DFT results

Formula & Symmetry & Case & experiment & Method & Ionization potential (IP) [eV] \\
\hline
(110)-oriented rock salt LiI surface & - & slab thickness = 6.4 Å & LiI (Fm-3m): ionisation energy = 7.3 eV (photoemission threshold) & DFT-PBE & 5.54 \\
(11-20)-oriented Al3P2As surface & P3m1 & slab thickness = 7.8 Å & - & HSE06@PBE & 6.05 \\
(11-20)-oriented ordered Ga0.5Al0.5P surface & P3m1 & slab thickness = 9.6 Å & - & DFT (LDA) & 5.61 \\
WMoS4 & - & neutral W-on-Mo antisite in a sheet, 36-atom cell & - & BLYP & 5.59 \\
ZrSiN2F2 & - & (010) film, about 7 Å thick (on the ordered crystal's own axes), with Br for the outermost F & - & DFT-r2SCAN & 6.04 \\
(11-20)-oriented InGaAlSb3 surface & P3m1 & slab thickness = 8.9 Å & - & DFT-PBE & 4.65 \\
(110)-oriented GaNbO4 surface & C2/m & slab thickness = 10.8 Å & - & DFT-PBE & 7.25 \\
BAs & - & thin (110)-oriented layer, around 14 Å in thickness & - & DFT-PBE & 5.08 \\
(100)-oriented orthorhombic ZnGeN2 surface & - & slab thickness = 10.8 Å & - & DFT-PBEsol & 5.58 \\
In3PAsSb & P3m1 & (11-20) surface, 4.4 Å film & - & PBE+D3 & 4.98 \\
(100)-oriented Si3CGe2 surface & Imm2 & slab thickness = 7.2 Å & - & MS2 & 5.00 \\
(110)-oriented chalcopyrite CuInS2 surface & - & slab thickness = 3.9 Å & CuInS2 (I-42d): ionisation energy = 5.05 eV & DFT-PBEsol & 5.42 \\
Ga2PAs & P-4m2 & (100) surface, 9.8 Å film & - & PBEsol+D3 & 4.96 \\
(11-20)-oriented rhombohedral BiAlO3 surface & R3c & slab thickness = 8.1 Å & - & DFT-PBE & 5.27 \\
(010)-oriented ScCu2AlO4 surface & C2/m & slab thickness = 7.6 Å & - & DFT (LDA) & 4.71 \\
ordered MoS0.5SeTe0.5 & P2_1/m & atomically thin sheet, 2-layer stack & - & HSE06@PBE & 5.42 \\